First-principles data

* SrSnMoO6 (P312), (11-20) surface, 8.0 Å film: PBEsol mean distance to the nearest neighbour 1.933 Å, distance between the film's outermost nuclei 7.494 Å, shortest distance between two atoms 1.710 Å
* LuSc2N3 (Immm, No. 71), (010) surface, d_slab = 9.2 Å: PBE mean distance to the nearest neighbour 2.228 Å, distance between the film's outermost nuclei 6.913 Å, shortest distance between two atoms 2.209 Å
* trigonal Te, (10-11) surface, d_slab = 8.4 Å: PBEsol (remark: doubtful) mean distance to the nearest neighbour 2.755 Å, shortest distance between two atoms 2.653 Å
* WSiC2 (R3m, No. 160), (11-20) surface, d_slab = 7.8 Å: PBE mean distance to the nearest neighbour 1.900 Å, distance between the film's outermost nuclei 6.534 Å, shortest distance between two atoms 1.811 Å
* FeRu (P4/mmm, No. 123), (110) surface, d_slab = 3.6 Å: PBEsol (remark: doubtful) mean distance to the nearest neighbour 2.311 Å, distance between the film's outermost nuclei 1.722 Å, shortest distance between two atoms 2.272 Å
* HfSnS2Se2 (P2/m), sheet, 2 layers: PBE+D3(BJ) mean distance to the nearest neighbour 2.609 Å, height between the outermost atoms 9.214 Å, mean spacing of the layers 5.978 Å
* hcp Hf (P63/mmc, No. 194), (11-20) surface, d_slab = 4.8 Å: PBE mean distance to the nearest neighbour 2.975 Å, distance between the film's outermost nuclei 2.963 Å, shortest distance between two atoms 2.963 Å
* Hg2AsI (R3m), (11-20) surface, 8.9 Å film: LDA mean distance to the nearest neighbour 2.583 Å, distance between the film's outermost nuclei 7.422 Å, shortest distance between two atoms 2.476 Å
* TiWC (P3m1, No. 156), (11-20) surface, d_slab = 7.5 Å: PBE mean distance to the nearest neighbour 2.068 Å, distance between the film's outermost nuclei 6.024 Å, shortest distance between two atoms 2.011 Å
* TaMoN2 (P-3m1, No. 164), (10-10) surface, d_slab = 10.0 Å: PBE mean distance to the nearest neighbour 2.146 Å, distance between the film's outermost nuclei 8.797 Å, shortest distance between two atoms 2.092 Å
* AlTaN2O (Cc, No. 9), (010) surface, d_slab = 9.2 Å: PBE mean distance to the nearest neighbour 1.812 Å, distance between the film's outermost nuclei 7.660 Å, shortest distance between two atoms 1.733 Å
* In2SeS (P-3m1, No. 164), 2D sheet, 2-layer-thick film: PBE+D3(BJ) mean distance to the nearest neighbour 2.598 Å, height between the outermost atoms 13.44 Å, mean spacing of the layers 8.072 Å
* Cu4Al3 (C2/m), (100) surface, 12.7 Å film: PBEsol mean distance to the nearest neighbour 2.507 Å, distance between the film's outermost nuclei 11.64 Å, shortest distance between two atoms 2.470 Å
* In5As3Sb2 (R3m, No. 160), (11-20) surface, d_slab = 4.4 Å: PBEsol mean distance to the nearest neighbour 2.635 Å, distance between the film's outermost nuclei 3.126 Å, shortest distance between two atoms 2.591 Å
* L10 NiCu (P4/mmm, No. 123), (110) surface, d_slab = 8.7 Å: PBEsol mean distance to the nearest neighbour 2.440 Å, distance between the film's outermost nuclei 6.981 Å, shortest distance between two atoms 2.413 Å
* Li2AuNiO4 (I-4m2), (100) surface, 8.6 Å film: PBE mean distance to the nearest neighbour 1.975 Å, distance between the film's outermost nuclei 6.921 Å, shortest distance between two atoms 1.833 Å
* MgCd2S3 (Pmn21, No. 31), (100) surface, d_slab = 8.2 Å: r2SCAN mean distance to the nearest neighbour 2.441 Å, distance between the film's outermost nuclei 6.636 Å, shortest distance between two atoms 2.365 Å
* HfZrN (Pmn21, No. 31), (100) surface, d_slab = 6.6 Å: PBE mean distance to the nearest neighbour 2.135 Å, distance between the film's outermost nuclei 4.762 Å, shortest distance between two atoms 2.043 Å
* SnGeSe2 (Cmc21), (110) surface, 12.5 Å film: r2SCAN mean distance to the nearest neighbour 2.609 Å, distance between the film's outermost nuclei 13.59 Å, shortest distance between two atoms 2.495 Å
* CoAgAl2 (P4/mmm), (110) surface, 6.0 Å film: PBEsol mean distance to the nearest neighbour 2.515 Å, distance between the film's outermost nuclei 4.143 Å, shortest distance between two atoms 2.372 Å
* Ga3PAsSb (P3m1, No. 156), (11-20) surface, d_slab = 8.0 Å: LDA mean distance to the nearest neighbour 2.403 Å, distance between the film's outermost nuclei 7.146 Å, shortest distance between two atoms 2.302 Å
* matlockite-type SrFBr (P4/nmm, No. 129), (100) surface, d_slab = 4.2 Å: PBEsol mean distance to the nearest neighbour 2.619 Å, distance between the film's outermost nuclei 3.381 Å, shortest distance between two atoms 2.404 Å
* vacancy-ordered double perovskite Cs2HfCl6, (111) surface, d_slab = 17.8 Å: PBEsol mean distance to the nearest neighbour 2.704 Å, distance between the film's outermost nuclei 14.84 Å, shortest distance between two atoms 2.436 Å
* Cu2TlSe2 (I4/mmm, No. 139), (100) surface, d_slab = 7.6 Å: PBEsol mean distance to the nearest neighbour 2.519 Å, distance between the film's outermost nuclei 6.155 Å, shortest distance between two atoms 2.297 Å
* HfSi2 (Fddd, No. 70), (100) surface, d_slab = 6.3 Å: PBEsol mean distance to the nearest neighbour 2.551 Å, distance between the film's outermost nuclei 4.903 Å, shortest distance between two atoms 2.489 Å
* epsilon-TiO, (10-11) surface, d_slab = 7.1 Å: PBEsol mean distance to the nearest neighbour 1.956 Å, distance between the film's outermost nuclei 6.402 Å, shortest distance between two atoms 1.895 Å
* ZnPS3 (C2/m), sheet, 2 layers: PBE+D3(BJ) mean distance to the nearest neighbour 2.137 Å, height between the outermost atoms 9.625 Å, mean spacing of the layers 6.399 Å
* Ti3SnS8 (P-3m1, No. 164), 2D sheet, 2-layer-thick film: PBE+D3(BJ) mean distance to the nearest neighbour 2.437 Å, height between the outermost atoms 8.564 Å, mean spacing of the layers 5.645 Å
* CoAg (P63/mmc, No. 194), (10-10) surface, d_slab = 9.2 Å: PBEsol mean distance to the nearest neighbour 2.488 Å, distance between the film's outermost nuclei 7.361 Å, shortest distance between two atoms 2.307 Å
* MnFePtNi (R3m, No. 160), (11-20) surface, d_slab = 8.0 Å: PBEsol (remark: not the ground state) mean distance to the nearest neighbour 2.447 Å, distance between the film's outermost nuclei 7.008 Å, shortest distance between two atoms 2.325 Å
* SrMg (Pm-3m), (110) surface, 14.8 Å film: PBE mean distance to the nearest neighbour 3.535 Å, distance between the film's outermost nuclei 11.88 Å, shortest distance between two atoms 3.466 Å
* Ti5Te4 (I4/m, No. 87), (001) surface, d_slab = 5.6 Å: PBE mean distance to the nearest neighbour 2.717 Å, distance between the film's outermost nuclei 4.153 Å, shortest distance between two atoms 2.690 Å